First-principles data

According to r²SCAN, Si_i in hexagonal vanadium aluminium carbide in P6_3/mmc, no. 194 (remark: not checked against measurements) has an impurity formation energy of Si with μ_Si = E_bulk(Si) of 3.11 eV.
According to optB88-vdW//rev-vdW-DF2, the reaction CHNH* → CH* + NH* on Si-terminated hexagonal MoSi2(10-11) (remark: the same calculation in rev-vdW-DF2 missed its lab check; the barrier may be too low, as DFT didn't follow the whole path) has an intrinsic activation energy of the surface step, from the adsorbed reactant of 1.08 eV.
According to HSE06 ΔSCF on r²SCAN+rVV10 geometries, a surface Zn atom (bonded to 3 O, and to O of the adsorbate; 1.4 Å below the adsorbate-free surface's top heavy atom) beside the adsorbed product of the step O-H* + MoO2Cl2 → O-MoO2Cl* + HCl on hydroxylated wurtzite ZnO(0001) surface with 5.6 OH per nm² in bridge sites (0.92 nm⁻² coverage) (remark: its lab check passed, but had no case like this; the slab has an unscreened polarization field; the slab's own field lowers the top's lines by roughly 0.2 eV against the substrate's; the product may have lower forms) has a ΔE_B(Zn 2p3/2) relative to the substrate line of 0.34 eV.
According to ωB97M(2)//PBE0-D3(BJ), the gas-phase reaction Bi(OH)2 → Bi(OH) + OH (remark: not checked against measurements) has a BDE_298 of 264.6 kJ mol⁻¹.
At the DD-RSH-CAM level, Re on C's site in C in Fd-3m shows a most positive thermodynamically stable charge state of 1 e and a lower limit of the stable charge states of -1 e.
According to rev-vdW-DF2//r²SCAN+rVV10, (2,4-dimethylpentadienyl)(ethylcyclopentadienyl)ruthenium adsorbed on a full inhibitor layer of butanethiol (bound by BuSH → C4H9S* + ½ H2; 5.7 per nm²), less one molecule per cell, on bare Ru(0001) (1.57 nm² cell) (remark: not checked against measurements) has a ΔE_ads for the molecularly adsorbed state (negative = stable) of -0.55 eV.
According to r²SCAN+rVV10, tetrakis(ethylmethylamido)hafnium adsorbed on W(110) + (2×1)-O(3-fold hollow) at θ = 1/2 (1.13 nm² surface unit cell) (remark: crowded by its periodic images) has a Δμ_z of the cell on adsorption, with z along the outward normal and positive meaning positive end outward of 1.01 e Å, a work-function shift on adsorption of -1.64 eV, a zero-point correction to the adsorption energy, ΔE_ZPE of 0.16 eV and a ΔS_ads (harmonic, 250 °C, 1 bar) of -311 J/(mol K).
At the PBE0-D3(BJ)//ωB97X-D3(BJ) level, gaseous Co(O)H2 (name: dihydridooxocobalt) (remark: not checked against measurements; a species has a lower, rearranged form; the neutral has a lower form) shows a vertical ionisation energy (VIE) of 9.65 eV.
At the rev-vdW-DF2//r²SCAN+rVV10 level, the etch step *MoO + *O → MoO2(g) (the Mo is an adatom, and takes O from the terrace) on O-covered Mo(110) (8.0 O atoms per nm² on the terrace) (surface unit cell of 1.12 nm²) (remark: not checked against measurements; the open-shell product is less sure) shows a desorption energy of the gaseous reaction product of 4.55 eV and an E_des (from the most stable adsorbed form found) of 5.13 eV.
According to r²SCAN+rVV10, one Cu atom on suspended single-layer 1T-HfS2 with a closest-spaced pair of V_S, one per face (at its adsorption site) has a Cu Bader charge of -0.39 e, a Hirshfeld magnetic moment of Cu of 0.02 μB, a total spin moment of the cell of 1 μB, a minimum Cu–S distance of 2.27 angstrom and a minimum Cu–Hf distance of 2.58 angstrom.
According to GGA-PBEsol, Y–Ti co-doped polar o-phase ZrO2 (Pca2_1) with Y on 6.25% and Ti on 3.12% of cation sites, compensated by vacancies on 1.56% of O sites (zero pressure, one Zr29Y2TiO63 SQS) (remark: not checked against measurements) has an orientationally averaged ε_∞ of 5.46.
According to RPBE on rescaled rev-vdW-DF2 geometries, Cu-substituted CoSi2(111) (Si-terminated, one Si → Cu, site depth 6.1 Å) (remark: the same calculation in rev-vdW-DF2 missed its lab check on pure metals; the thin clean slab is slightly more stable with its upper planes slid) has a Cu_Si defect formation energy with chemical potentials from solid Cu and solid Si of 1.21 eV.
According to DD-RSH-CAM, Ta_i in fluorite calcium difluoride (remark: a lower state may be missing; spin-orbit coupling matters here, and is left out; less sure for a partly filled d or f shell; the host's gap may be too wide; this method missed its lab check) has a donor level (1+/0) above E_v of 11.05 eV, a donor ionization energy (1+/0) of 2.29 eV, an acceptor ionization energy (0/1−) of 11.35 eV and an acceptor level (0/1−) below E_c of 2.00 eV.
At the a mean-field microkinetic model on r²SCAN+rVV10//rev-vdW-DF2 (worse than guessing on published processes) level, thermal RuSi ALD with RuH2(PF3)4 in the first half-cycle and Si2H6 in the second on the Ru/Si-terminated RuSi(110) substrate (CsCl structure type) (doses: 10 Pa for 2 s then 100 Pa for 10 s, with 5 s purges) (remark: this model missed its lab check; growth from the precursor alone may be false; no growth of RuSi; that may be false, as this functional puts deposition too far uphill; not yet steady) shows a net Ru GPC at 200 °C of 0.15 atoms/nm² and a net Si GPC at 200 °C of 0.23 atoms/nm².
At the rev-vdW-DF2//r²SCAN+rVV10 level, initially bare Cu(110), after adsorbing 1.4 O per nm² (0.72 nm² cell) (remark: r2SCAN+rVV10 missed its lab check on level shifts) shows an electronic work function of 4.94 eV and a work function shift with respect to the unmodified surface of 0.21 eV.
According to r²SCAN-D4/SMD//B3LYP-D4 with 12 explicit outer waters, the aqueous complexation reaction [Ga(H2O)6]³⁺ + C2F3O2⁻ = [Ga(C2F3O2)(H2O)5]²⁺ + H2O (ligand, in any protonation state: trifluoroacetate) (remark: the same calculation in ωB97M-V/SMD missed its lab check; the method's mean absolute error on like measurements is 1.9 log units) has a binding constant expressed as log10 K at 25 °C of 2.9.